Computed values

Crystal & Symmetry & Case & Theory & E_f [eV] \\
\hline
Sn2Au2Sr & P4/nmm & V_Sr× center, under strontium-rich conditions & r2SCAN & 3.4 \\
orthorhombic Al6Mn & - & V_Al× center, at (0, 0.36, 0.1), Wyckoff 8f, μ_Al at the Al-rich limit & r2SCAN & 0.9 \\
Be3ZnRbF9 & P-6c2 & V_Be× center, under beryllium-rich conditions & r2SCAN & 12.1 \\
PtCaAs & I41md & V_Pt× center, under Pt-rich growth conditions, 4a site at x = 0, y = 0, z = 0.53 & r2SCAN & 1.2 \\
Fe2LaAsN & Cmcm & V_N× center, under nitrogen-rich conditions & r2SCAN & 3.1 \\
wolframite-type TaGaO4 & - & V_Ta× center, under tantalum-rich conditions & r2SCAN & 15.4 \\
FeIr3 & Pm-3m & neutral Fe vacancy, Fe-rich & r2SCAN & 2.6 \\
InCdPS & R3m & V_S× center, under sulfur-rich conditions & r2SCAN+rVV10 & 3.1 \\
MoY6O12 & R-3 & V_Mo× center, under molybdenum-rich conditions & r2SCAN & 14.6 \\
GaV2C MAX phase & - & Vac_V× center, under vanadium-rich conditions & r2SCAN & 3.4 \\
TiNiAs & Pnma & neutral Ni vacancy, Ni-rich & r2SCAN & 0.5 \\
CaAg11Zn & C2/m & neutral Zn vacancy, Zn-rich & r2SCAN & 0.9 \\
tetragonal double perovskite AuAgCs2Cl6 & - & V_Ag× center, under silver-rich conditions & r2SCAN+rVV10 & 1.6 \\
Cu2BeSiS4 & I-42m & neutral Cu vacancy, Cu-rich & r2SCAN & 0.4 \\
D019 Fe3Sn & P63/mmc & neutral Sn vacancy, Sn-rich & r2SCAN & 2.1 \\
IrRuCa2O6 & C2/m & V_O× center, Wyckoff 4i, x = 0.37, y = 0, z = 0.45, oxygen-rich growth & r2SCAN & 3.4 \\
Pd3La7 & P63mc & V_La× center, 6c position, (x, y, z) = (0.46, 0.54, 0.52), lanthanum-rich environment & r2SCAN & 1.6 \\
C6H8CdCl2N2 & P21/m & V_Cl× center, Wyckoff 2e, x = 0.11, y = 0.25, z = 0.85, chlorine-rich growth conditions & r2SCAN+rVV10 & 3.9 \\
CoWP & Pnma & V_Co× center, under cobalt-rich conditions & r2SCAN & 1.1 \\
Ti5CN4 & R-3m & V_Ti× center, under Ti-rich growth conditions, 3a site at x = 0, y = 0, z = 0 & r2SCAN & 3.1 \\
anti-bixbyite Zn3N2 & - & V_Zn× center, under zinc-rich conditions & r2SCAN & 2.3 \\
CoBa2Si2O7 & P-421m & V_Ba× center, under barium-rich conditions & r2SCAN+U & 8.7 \\
Zn3Rh4Nb2 & C2/m & V_Rh× center, Wyckoff 4i, x = 0.34, y = 0, z = 0.11, rhodium-rich growth & r2SCAN & 2.3 \\
CrBaS2 & P4/nmm & V_Cr× center, under chromium-rich conditions & r2SCAN & 0.3 \\